Within DFT-HSE06, Bi2Cr5O18 [P1] is found to have a calculated minimum direct energy gap of 3.01 eV and a calculated fundamental gap including spin–orbit effects of 2.87 eV.
Within DFT-r2SCAN, Hf15SrO31 [P1] is found to have a shear modulus μ of 87 GPa and a Young modulus of 227 GPa.
Within DFT-r2SCAN, GaN (gallium mononitride) [P42/mnm] is found to have a hydrogenic donor binding energy of 31.6 meV, a donor Bohr radius of 23.8 Å and a total (electronic + ionic) dielectric constant ε0 for screening of a point charge of 9.6.
ReMnO5 [I-4] was studied in DFT-r2SCAN, where its surface energy weighted by Wulff facet area fractions equals 0.18 J/m², its percentage area of the main crystallographic form in the equilibrium habit equals 79 %, its flatness of the equilibrium crystal habit equals 1.28, its elongation of the equilibrium crystal shape equals 1, its Wulff shape sphericity Ψ equals 0.89 and its formation energy of a 5 nm nanoparticle equals -1.773 eV atom⁻¹.
ZrSc3P4 [Pm-3m] was studied in DFT-r2SCAN, where its ρ_calc equals 3.90 g/cc, its energy relative to competing phases equals -1 meV per atom, its cohesive energy (E_coh) equals 5.59 eV atom⁻¹ and its Fermi-level density of states equals 0.21 per eV per atom.
Within DFT-HSE06, GaIn2As3 [P3m1] is found to have a calculated band-gap energy of 0.33 eV.
Within DFT-r2SCAN, a (0 0 1)-oriented surface of ZnPtIr2Ti2 [C2/m] is found to have a specific surface energy of 2.26 J/m².
Within DFT-r2SCAN, Sc27GeN24 [P4/mmm] is found to have an elongation of the equilibrium crystal shape of 1, a flatness of the equilibrium crystal habit of 1.15, a percentage area of the main crystallographic form in the equilibrium habit of 61 %, a surface energy weighted by Wulff facet area fractions of 1.26 J/m², a formation energy of a 5 nm nanoparticle of -1.906 eV atom⁻¹ and a Wulff shape sphericity Ψ of 0.81.
In3Rh [P42/mnm] was studied in DFT-r2SCAN, where its shear modulus μ equals 49 GPa and its Young modulus equals 124 GPa.
Th3Sc2N6 [R-3c] was studied in DFT-r2SCAN, where its net spin moment equals 0.00 μ_B/atom.
Within DFT-r2SCAN, Ti3C2N [Immm] is found to have a ρ_calc of 5.06 g/cc, an energy relative to competing phases of -4 meV per atom and a Fermi-level density of states of 0.25 per eV per atom.
Ti5LaSr3NaO15 [I-42m] was studied in DFT-r2SCAN, where its ρ_calc equals 5.10 g/cc, its energy relative to competing phases equals 12 meV per atom and its cohesive energy (E_coh) equals 6.45 eV atom⁻¹.
HoVO4 (holmium vanadate) [I41/a] was studied in DFT-r2SCAN, where its ρ_calc equals 6.68 g/cc and its energy relative to competing phases equals 22 meV per atom.
Within r2SCAN+rVV10, Sn2K3CsCl8 [P1] is found to have a formation energy of -1.85 eV atom⁻¹.
Within DFT-r2SCAN, TaTi2Zr2AlN6 [C2/m] is found to have a ρ_calc of 7.63 g/cc, an energy relative to competing phases of 179 meV per atom, a cohesive energy (E_coh) of 6.70 eV atom⁻¹ and a Fermi-level density of states of 0.28 per eV per atom.
Within RPBE, a (1 1 2)-oriented surface of TcTa2B2 [Pmmn] is found to have a RPBE-calculated nitrogen adsorption energy ΔE_N* of -1.56 eV.
Within DFT-r2SCAN, AlLi5F8 [P63mc] is found to have a ρ_calc of 2.73 g/cc, an energy relative to competing phases of 18 meV per atom and a cohesive energy (E_coh) of 4.69 eV atom⁻¹.
Within HSE06+D3, Rb2S (dirubidium sulfide) [P63/mmc] is found to have a net spin moment of 0.00 μ_B/atom.
Sr6Mn2Fe2O13 [Pc] was studied in r2SCAN+U, where its ρ_calc equals 5.21 g/cc, its energy relative to competing phases equals 20 meV per atom and its Fermi-level density of states equals 0.04 per eV per atom.
AlInSe2 [I4/mcm] was studied in r2SCAN+rVV10, where its bulk modulus K equals 38 GPa.
ZnScPO [R-3m] was studied in DFT-HSE06, where its calculated band-gap energy equals 1.45 eV.
GaCo2Ge [P21] was studied in DFT-r2SCAN, where its ρ_calc equals 8.91 g/cc, its energy relative to competing phases equals 23 meV per atom, its cohesive energy (E_coh) equals 4.17 eV atom⁻¹ and its Fermi-level density of states equals 0.28 per eV per atom.
Within the study of doping limits (r2SCAN, against HSE06's band edges), AlGaSb2 [I-42d] is found to have a p-type doping limit above the VBM of -0.66 eV and an n-type doping limit (E_CBM − EF) of 0.02 eV.
Zr4N5 [C2/m] was studied in DFT-r2SCAN, where its ρ_calc equals 6.07 g/cc, its energy relative to competing phases equals -6 meV per atom, its cohesive energy (E_coh) equals 7.03 eV atom⁻¹ and its Fermi-level density of states equals 0.22 per eV per atom.